Calculated properties

formula	symmetry	case	method	remark	result
diamond cubic Si	-	substitutional F dopant (F$_{\mathrm{Si}}$), uncharged, 1 unpaired e⁻, fluorine relaxed to a quasi-interstitial position beside the vacated site	HSE06	rough, as its spin state depends on the k-points	d(F–Si) for the nearest Si atom among the neighbours of F and of its original site 1.64 Å; interatomic distance from F to each of its 2nd to 3rd nearest Si among the neighbours of F and of its original site 2.79 Å; distance r(F–Si) to the 4th nearest Si (counting atoms neighbouring F or its site before relaxation) 2.88 Å; interatomic distance between F and the 5th through 6th closest of the silicon atoms adjacent to it or to its unrelaxed position 3.12 Å
3C-SiC	F$\bar{4}$3m, No. 216	F interstitial defect (F$_{\mathrm{i}}$), defect charge of -1	HSE06	-	d(F–Si) for the 4 closest Si atoms 1.89 Å; k$_{stretch}$(F–Si) for the 4 nearest Si atoms 0.9 eV/Å²; d(F–C) for the 6 closest C atoms 2.27 Å; k$_{stretch}$(F–C) for the 6 nearest C atoms 8.2 eV/Å²